TaV5Mo6 (Immm)
functional: DFT-r2SCAN
remark: metallic, and in good metals electrons carry most of the heat
bulk/shear modulus ratio: 3.55
longitudinal sound velocity: 5.85 km/s
transverse speed of sound: 2.65 km/s
average sound velocity: 2.98 km/s
Debye temperature TD: 362 K
κph,min: 1.0 W m-1 K-1

LaAgCdAs2 (P3m1)
functional: DFT-r2SCAN
minimum Ag–As interatomic distance: 2.70 Å
minimum Cd–As interatomic distance: 2.72 Å
minimum La–As interatomic distance: 3.02 Å

Y3Cu4Ge2 (P-62m)
functional: DFT-r2SCAN
average imaginary part of the interband relative permittivity (800–2500 nm): 17

ScCuSi (P63mc)
functional: DFT-r2SCAN
ρλ product along the least favorable axis: 135 ×10⁻¹⁶ Ω m²

CaIrBi2 (P4/nmm)
functional: r2SCAN+rVV10
unscreened Drude plasma frequency ħω_p: 5.31 eV
minimum unscreened ħω_p over polarizations: 2.33 eV
energy of the lowest-lying plasmon: 14.13 eV
negative of the ratio of the real to the imaginary part of the permittivity at 633 nm: 0.20
solar absorptance at zero transmittance: 35 %
visible light transmittance of a 10 nm film: 29 %

La2PaPuN6 (P21/c)
functional: DFT-HSE06
theoretical minimum direct energy gap: 1.92 eV

Fe2Pt5Ga (Pbam)
functional: DFT-r2SCAN
minimum Pt–Ga interatomic distance: 2.57 Å
minimum Fe–Pt interatomic distance: 2.66 Å

Hf4TaFe5 (P4/mmm)
functional: DFT-r2SCAN
number of 5d electrons per hafnium atom in filled states: 3.2
mean energy of the filled hafnium 5d states measured from the Fermi level: -2.40 eV
number of 5d electrons per tantalum atom in filled states: 4.0
mean energy of the filled tantalum 5d states measured from the Fermi level: -2.79 eV
number of 3d electrons per iron atom in filled states: 6.9
mean energy of the filled iron 3d states measured from the Fermi level: -1.74 eV

Ga2Al (C2/m)
functional: DFT-r2SCAN
N(EF): 0.33 per eV per atom

Sc2MgAu4Zn (R-3m)
functional: DFT-r2SCAN
cell volume per atom: 17.9 Å³/atom

Sr4Sb2S (Cmce)
functional: r2SCAN+rVV10
slope of Eg versus pressure: -33.3 meV/GPa
theoretical dE_g/d ln V: 1.16 eV
bulk modulus B: 34.9 GPa

W2Ni6Ru (C2/m)
functional: DFT-r2SCAN
first-neighbor distance r(Ni–Ni): 2.50 Å
minimum W–Ni interatomic distance: 2.51 Å
minimum W–Ru interatomic distance: 2.55 Å

Mg3Pt5 (Cmmm)
functional: DFT-r2SCAN
bandgap calculated with spin–orbit coupling (SOC): 0.00 eV

IrGa3 (P42/mnm)
functional: r2SCAN shifted to the HSE06 gap
theoretical absorption onset energy minus bandgap: 0.32 eV
direct absorption onset at α = 10 μm⁻¹: 0.86 eV
589 nm absorption coefficient due to k-conserving transitions: 21 per μm
ideal solar conversion efficiency of a 0.5 micron thick PV cell without phonon-assisted absorption: 0.8 %

Ba2OBr2 (Ibam)
functional: r2SCAN+rVV10
number of 5p electrons per barium atom in filled states: 6.0
VBM-referenced center of mass of the occupied Ba 5p partial DOS: -10.91 eV
number of 2p electrons per oxygen atom in filled states: 5.5
VBM-referenced center of mass of the occupied O 2p partial DOS: -0.32 eV
number of 4p electrons per bromine atom in filled states: 5.8
VBM-referenced center of mass of the occupied Br 4p partial DOS: -2.03 eV

Zr3Ir2PtAl3 (P-62m)
functional: DFT-r2SCAN
CIELAB lightness L*: 80
CIELAB a*: -2
CIELAB b*: 5
C* (CIELAB color): 6

CsKRhF6 (P312)
functional: DFT-r2SCAN
volume magnetization μ0M: 0.059 T

Li2Mn3GeO8 (C2/m)
functional: DFT-HSE06
theoretical minimum direct energy gap: 2.45 eV

alpha-MoCl2
functional: r2SCAN + spin-orbit coupling
r²SCAN bandgap including SOC: 2.77 eV

Al3AsSe3 (Cm)
functional: r2SCAN+rVV10
energy offset between the first and second valence bands: 0.93 eV

TlIBr (I4/mmm)
functional: r2SCAN+rVV10
average atomic basin volume of thallium from Bader analysis: 31.5 Å³
average atomic basin volume of iodine from Bader analysis: 46.2 Å³
average atomic basin volume of bromine from Bader analysis: 33.8 Å³

TaNi2Cu (Pmmn)
functional: DFT-r2SCAN
mean net atomic charge of Ta from Bader analysis: 1.33 e
mean net atomic charge of Ni from Bader analysis: -0.51 e
mean net atomic charge of Cu from Bader analysis: -0.30 e

NiMn5S8 (F-43m)
functional: DFT-r2SCAN
electric field gradient (EFG) Vzz at nickel nuclei: 0.00 ×10²¹ V/m²

Sr2Ru3O10 (P-1), 99Ru Mössbauer spectrum
functional: DFT-r2SCAN
site-averaged isomer shift δIS (rel. to Ru metal): 0.14 mm/s